Within DFT (r2SCAN), CaHf(BO3)2 [R-3] (300 K) is found to have a lattice thermal conductivity within one 100 nm grain (a) of 5.2 W/(m K), a lattice thermal conductivity within one 100 nm grain (b) of 5.2 W/(m K) and a lattice thermal conductivity within one 100 nm grain (c) of 2.7 W/(m K). BaYTe2F [P4/mmm] (300 K) was studied in r²SCAN+rVV10, where its lattice thermal conductivity within one 100 nm grain (a) equals 2.0 W/(m K), its lattice thermal conductivity within one 100 nm grain (b) equals 2.0 W/(m K) and its lattice thermal conductivity within one 100 nm grain (c) equals 4.2 W/(m K).